DFT-r2SCAN gives an O atom (bonded to 1 Ga and 2 Zn; 3.19 Å from the defect) at an O vacancy (charge 0; the missing O was bonded to 1 Ga and 3 Zn; nearest metals Zn at 1.6 Å, Ga at 1.6 Å, Zn at 2.4 Å, Zn at 2.4 Å and Ga at 3.2 Å) in amorphous Ga-Zn oxide (Ga:Zn = 1:5) (remark: such values missed their lab check; a learned potential made the glass) a C_Q(¹⁷O) of 4.13 MHz and a quadrupolar asymmetry of 0.55.
detailed balance with unit sticking on rev-vdW-DF2 predicts that HI adsorbed on Al-terminated D023-ZrAl3(110) (remark: this method missed its lab check on binding energies; some starts fell apart, so it may be short-lived) has a log10(kd/s⁻¹) for desorption at 200 °C of 10.7, a log10(kd/s⁻¹) for desorption at 300 °C of 11.4 and a log10(kd/s⁻¹) for desorption at 400 °C of 11.8.
rev-vdW-DF2 gives the reaction HfCp2Cl2* → HfCpCl2* + (Cp)* on Hf/N-terminated HfN(100) (remark: this method missed its lab check; DFT didn't follow the whole path) an activation barrier relative to the adsorbed reactant of 0.00 eV and an apparent activation barrier, referenced to the gas-phase reactant of -1.76 eV.
ωB97M-V//ωB97X-D3(BJ) gives the gas-phase addition RuOF4 + SiH2Cl2 → Ru(SiH2ClO)ClF4 (remark: not checked against measurements; spin-contaminated; part of the path wasn't followed, so the barrier may be higher) an activation enthalpy ΔH‡ at 298 K for the singlet pathway from isolated reactants of 149.2 kJ/mol.
binary-encounter-Bethe (BEB) theory on G0W0 levels//ωB97X-D3(BJ) predicts that gaseous AuBr2 (name: gold dibromide) (remark: not checked against measurements) has a total ionisation cross section σ_ion for 70 eV electrons of 14.6 Å², a total ionisation cross section σ_ion for 100 eV electrons of 13.9 Å², a total ionisation cross section σ_ion for 200 eV electrons of 10.9 Å², a total ionisation cross section σ_ion for 500 eV electrons of 6.32 Å² and a total ionisation cross section σ_ion for 1000 eV electrons of 3.81 Å².
RPBE on r²SCAN+rVV10 geometries predicts that a single niobium atom on free-standing graphene with a V2(555-777) defect (remark: the same calculation in r2SCAN+rVV10 missed its lab check) has an E_bind at the most favourable binding site, free-atom reference, positive when bound of 2.81 eV, a transition-state energy for penetration relative to the free atom of 0.48 eV, an energy at the most stable site relative to an adatom on the pristine sheet of -2.09 eV and an energy difference between the penetration transition state and an adatom on the pristine sheet, positive if the transition state is higher of 1.21 eV.
PBEsol on r²SCAN geometries gives interstitial Os (Osᵢ) diffusion in ditantalum nitride (Ta₂N) (P3̄1m) (remark: not checked against measurements) an Em in the (001) plane of 2.12 eV, a migration barrier in all three dimensions of 2.97 eV and a transition-state solution energy of Os, highest saddle, vs. elemental bulk Os of 8.53 eV.
PBE0-D3(BJ)//ωB97X-D3(BJ) (ωB97X-V for some structures) gives the product complex of the vapor-phase ligand redistribution WH(O)F₃ + AlH₃ → WH₂(O)F₂ + AlH₂F (multiplicity = 1) (remark: not checked against measurements) a ΔH(298 K) relative to separated reactants of -231.2 kJ/mol.
r²SCAN on r²SCAN+rVV10 geometries gives a surface O atom (bonded to Si, and to W of the adsorbate; 0.1 Å above the adsorbate-free surface's top heavy atom) beside the adsorbed product of the step O-H* + WF6 → O-WF5* + HF on α-quartz SiO₂(101̄0) carrying 7.6 nm⁻² of vicinal silanols (θ = 0.76 nm⁻²) (remark: the product may have lower forms) a ground-state q_Bader(O) of -1.27 e and an atoms-in-molecules (AIM) charge on O with the core vacancy present and its charge counted of -0.78 e.
ωB97M-V//r²SCAN+rVV10 predicts that the reaction SiH3* → SiH2* + H* (further dissociation; following SiH3(NiPr2) → SiH3* + NiPr2*; the grafted Si is bonded to one O of the surface) on bare TiO₂(101) (anatase) (1.16 nm² surface cell) (remark: not checked against measurements) has an energy change of the reaction of 0.85 eV and a reaction energy for forming the product at the most favourable site found of -0.05 eV.
DFT-HSE06 predicts that Fe on a lattice site in germanium-I (at the measured lattice, charge -2, spin 2, about D2d symmetry, nucleus: Ge with 4 Ge at 2.45 Å, 7.99 Å from the atom with the most spin, mean of 8 alike) (remark: the isotropic part lacks core polarization) has a ⁷³Ge isotropic HF parameter a of -0.94 MHz and a b(⁷³Ge) (hyperfine tensor with A∥ = a + 2b) of -0.05 MHz.
r²SCAN+rVV10 predicts that Mn on As's site in α-As2Te3 (C2/m) (on the 4i site with 6 Te neighbours at a mean 2.88 Å) has a nearest-neighbour Mn–Te distance, charge state +1 of 2.65 Å, a displacement of Mn from the lattice site in charge state +1 of 0.10 Å, a nearest-neighbour Mn–Te distance, charge state 0 of 2.67 Å, a displacement of Mn from the lattice site in charge state 0 of 0.13 Å, a nearest-neighbour Mn–Te distance, charge state -1 of 2.81 Å and a displacement of Mn from the lattice site in charge state -1 of 0.07 Å.
DFT-r2SCAN gives an O atom (bonded to 3 In and 1 Ga; 2.78 Å from the defect) at an O vacancy holding one H (charge +1; as H on metal; the missing O was bonded to 2 In and 1 Ga; nearest metals Ga at 1.9 Å, In at 2.1 Å, In at 2.4 Å, Ga at 3.0 Å and In at 3.1 Å) in amorphous ternary oxide containing indium and gallium in a mole ratio of 2 to 1 (remark: not checked against measurements; a learned potential made the glass; without the cell's charged background, about 0.2 eV higher per unit of positive charge; with the core hole its sign may differ) an initial-state chemical shift of the O 1s binding energy from its mean in the defect-free film of 0.90 eV and an initial-state oxygen 1s core-electron binding energy minus that of the same atom without the defect of 0.27 eV.
RPBE on r²SCAN geometries predicts that In migration by the vacancy mechanism in RuSi (Pm-3m) (on Ru's site, paired with a vacancy of Ru) (remark: not checked against measurements; activation energies built on it missed their lab check) has a migration barrier in all three dimensions of 3.13 eV and an energy of the highest solute–vacancy exchange transition state above the lowest-energy solute–vacancy pair of 3.13 eV.
DFT-HSE06 predicts that a C interstitial neighboring a S dopant on a C site in 4H-silicon carbide (energetically preferred configuration in each charge state) (remark: not checked against measurements) has a formation energy change ΔE_form at the VBM for defect charge +1 and a -1.5% hydrostatic change in cell volume of 458 meV, a formation energy change ΔE_form at the VBM for defect charge +1 and a +1.5% hydrostatic change in cell volume of -447 meV, a ΔE_form (-2% biaxial strain, (001) plane, q = +1, EF at VBM) of 1496 meV, a ΔE_form (+2% biaxial strain, (001) plane, q = +1, EF at VBM) of -1312 meV, a ΔE_form (-1% strain, uniaxial stress ∥ [100], q = +1, EF at VBM, most stable orientation) of 185 meV and a ΔE_form (+1% strain, uniaxial stress ∥ [100], q = +1, EF at VBM, most stable orientation) of -355 meV.
DFT-r2SCAN gives a Ga atom (bonded to 4 O; 3.09 Å from the defect) at interstitial H (charge -1; as a hydroxyl; nearest metals Zn at 2.2 Å, Ga at 2.2 Å, In at 2.7 Å, Zn at 2.8 Å and Ga at 3.1 Å) in amorphous indium gallium zinc oxide with an atomic ratio of In:Ga:Zn = 1:2:1 (remark: such values missed their lab check; a learned potential made the glass; metals trap two of the electrons, and in HSE06 such forms are almost never as stable as charge +1) a ⁷¹Ga NMR quadrupolar coupling parameter C_Q of 8.8 MHz and a quadrupolar asymmetry of 0.78.
PW6B95-D3(BJ)//ωB97X-D3(BJ) gives the gas-phase oxidative addition of H₂S to RhCl(PF₃) to form RhH(SH)Cl(PF₃) (remark: the same calculation in ωB97M-V missed its lab check on activation energies; part of the path wasn't followed, so the barrier may be higher) a ΔH‡(298 K) from separated reactants on the singlet surface of -91.0 kJ/mol.
r²SCAN+rVV10 gives one Ne atom in amorphous phase of LaAlO₃ (at one cell's bottleneck, in a ring of 1 Al, 3 La and 4 O atoms, centred 1.43 Å from the nearest atom of the undisturbed glass, closest contact Ne to O 2.36 Å, at the transition state) (remark: a learned potential made the glass; bonds of the glass change; the top is approximate, as no saddle converged) a largest harmonic wavenumber of the guest species with the host immobilized of 370 1/cm and a 2nd highest guest harmonic frequency in the frozen-host approximation of 240 1/cm.
harmonic transition-state theory on optB88-vdW//rev-vdW-DF2 gives the reaction CH3CH2OH* → CH3CHOH* + H* on Ir(111) precovered with 1.9 (EtCp) per nm² (1.61 nm² cell) (remark: the same calculation in rev-vdW-DF2 missed its lab check on clean surfaces' barriers; any barrier to entering the layer is left out) a log10 of the reactive uptake coefficient at 300 °C, excluding site blocking by the layer of -2.7.
DFT-HSE06 gives an O dopant on a N site neighboring a C dopant on a B site in boron nitride (BN) (F4̄3m) (+1 charge state, S = 1/2, near-C3v symmetry) a spin population summed over all B atoms of 0.14 electrons, a spin population summed over all C atoms of 0.69 electrons, a spin population summed over all N atoms of 0.09 electrons and a spin population summed over all O atoms of 0.08 electrons.
DFT-PBEsol predicts that the step edge parallel to [1̄11] between (211) terraces of tungsten (W) (Im3̄m) (vicinal model: unreconstructed (312), single-height steps, terrace width = 6.7 Å) has a decrease in step formation energy per step period upon structural relaxation of -73 meV, a number of missing neighbors within 3.28 Å per step period, in excess of those of the terraces of 0.00, a period along the step edge of 2.73 Å and a ledge height of 1.29 Å.
DFT-r2SCAN gives an isolated [100] nanowire with a diameter of 2.03 nm, made of titanium disilicide (TiSi₂) (Fddd) (a < b < c setting, 111 atoms per wire unit cell, composition Ti₃₇Si₇₄) (remark: not checked against measurements) a formation energy per atom relative to the parent bulk crystal at 0 K of 0.342 eV/atom and a surface excess energy based on nominal area at 0 K of 1.99 J/m2.
ωB97M-V//ωB97X-D3(BJ) gives the gas-phase silylation Cu(dmap)2 + Si2H6 → Cu(SiH3)(dmap) + SiH3OCH(CH2N(CH3)2)(CH3) (dmap: 1-dimethylamino-2-propoxide) (remark: not checked against measurements) a reaction enthalpy ΔHr (298 K) of 17.8 kJ/mol, a reaction Gibbs energy ΔrG at 100 °C and 1 bar of 0.7 kJ/mol, a reaction Gibbs energy ΔrG at 200 °C and 1 bar of -3.8 kJ/mol, a reaction Gibbs energy ΔrG at 300 °C and 1 bar of -8.2 kJ/mol and a reaction Gibbs energy ΔrG at 400 °C and 1 bar of -12.5 kJ/mol.
LAK on r²SCAN geometries predicts that a Ga atom (neighbours O at 1.82, 1.83, 1.88 and 1.96 Å; nearest metal Zn at 2.91 Å; 2.09 Å from the defect) at an O vacancy (charge +2; the missing O was bonded to 2 In and 1 Ga; nearest metals In at 2.0 Å, Ga at 2.1 Å, Ga at 2.5 Å, In at 2.7 Å and Ga at 3.3 Å) in amorphous InGaZnO4 (cooled at 3 K/ps) (remark: such values missed their lab check; a learned potential made the glass) has a ⁷¹Ga NMR quadrupolar coupling parameter C_Q of 32.4 MHz and a quadrupolar asymmetry of 0.72.